Si–Si bond scission by H<sub>2</sub>F<sub>3</sub>⁻ in water for the silicon model cluster Si(SiH<sub>3</sub>)(OH)<sub>2</sub>–SiH<sub>3</sub>, 3 further explicit waters, etchant at 1 mol/L, associative path
functional: ωB97M-V/SMD//B3LYP-D4
remark: this method missed its lab check
reactant complex (RC) electronic energy relative to infinitely separated reactants: -54.4 kJ mol⁻¹
ΔE<sub>el</sub>(separated reactants → TS1, Si–F formation + 3 H transfers): -24.1 kJ mol⁻¹
adduct-intermediate electronic energy measured from the reactants at infinite separation: -36.8 kJ mol⁻¹
electronic energy of the second transition state relative to the separated reactants (Si-Si breaks and 4 H transfers): -11.5 kJ/mol
ΔE<sub>elec</sub> of the product complex vs. separated reactants: -176.6 kJ mol⁻¹

aqueous Ge-O scission with H<sub>3</sub>PO<sub>4</sub> as the etching species (GeF<sub>3</sub>-OGe(OH)<sub>3</sub> cluster for GeO<sub>2</sub>), 3 further explicit waters, etchant at 1 mol/L, associative path
functional: ωB97M-V/SMD//B3LYP-D4
remark: this method missed its lab check
reactant complex (RC) electronic energy relative to infinitely separated reactants: -53.2 kJ mol⁻¹
electronic energy of INT1 (adduct) relative to the isolated reactants: -112.2 kJ mol⁻¹
electronic energy of transition state 2, where the germanium–oxygen bond forms, relative to infinitely separated reactants: -90.4 kJ mol⁻¹
electronic energy of the second reaction intermediate (adduct) measured from the reactants at infinite separation: -140.6 kJ mol⁻¹
ΔE‡ of TS3 for 2 H transfers, measured from the separated reactants: -92.3 kJ mol⁻¹
electronic energy change from the isolated reactants to intermediate 3 (adduct): -117.3 kJ mol⁻¹

aqueous B-O scission with H<sub>3</sub>PO<sub>4</sub> as the etching species (B(OH)<sub>2</sub>-OB(OH)<sub>2</sub> cluster for B<sub>2</sub>O<sub>3</sub>), 3 further explicit waters, etchant at 1 mol/L, associative path
functional: ωB97M-V/SMD//B3LYP-D4
remark: this method missed its lab check
reactant complex (RC) electronic energy relative to infinitely separated reactants: -40.0 kJ mol⁻¹
electronic energy of transition state 1 (boron–oxygen bond formation) referenced to the infinitely separated reactants: -22.5 kJ mol⁻¹
electronic energy of INT1 (adduct) relative to the isolated reactants: -32.5 kJ mol⁻¹
electronic energy of TS2 (H transfer) relative to the separated reactants: -19.7 kJ mol⁻¹
electronic energy of the second reaction intermediate (adduct) measured from the reactants at infinite separation: -24.0 kJ mol⁻¹
electronic energy of the boron–oxygen bond cleavage transition state (TS3) referenced to the infinitely separated reactants: -21.9 kJ mol⁻¹

aqueous Si-N scission with HF as the etching species (Si(NH<sub>2</sub>)<sub>3</sub>-NHSi(CH<sub>3</sub>)<sub>3</sub> cluster for SiCN), 3 further explicit waters, etchant at 1 mol/L, associative path
functional: ωB97M-V/SMD//B3LYP-D4
remark: this method missed its lab check
reactant complex (RC) electronic energy relative to infinitely separated reactants: -67.2 kJ mol⁻¹
electronic energy of transition state 1 (silicon–fluorine bond formation) referenced to the infinitely separated reactants: -56.6 kJ mol⁻¹
electronic energy of INT1 (adduct) relative to the isolated reactants: -117.7 kJ mol⁻¹
electronic energy of TS2 (H transfer) relative to the separated reactants: -78.2 kJ mol⁻¹
electronic energy of the second reaction intermediate (adduct) measured from the reactants at infinite separation: -80.6 kJ mol⁻¹
TS3 electronic energy (H transfer, vs. free reactants): -59.6 kJ mol⁻¹